DFT results

Q: What does GGA-PBEsol give for a (11-20) slab of Ca2NI in No. 166 (slab thickness = 3.8 Å)?
A: The calculated smallest direct gap is 1.452 eV.

Q: What does PW91 give for a (110)-oriented slab of AlN (thickness ≈ 11 Å, In substituted for the outermost Al)?
A: The calculated smallest direct gap is 0.533 eV.

Q: What does HSE06@PBE give for AgBiOCl2 in No. 63?
A: The calculated smallest direct gap is 2.691 eV.

Q: What does PBE0@PBE give for wurtzite ZnS in No. 186?
A: The calculated smallest direct gap is 4.210 eV.
When ZnS (P63mc) is measured, the band gap is 3.91 eV (2H, 2 K, gap at Gamma).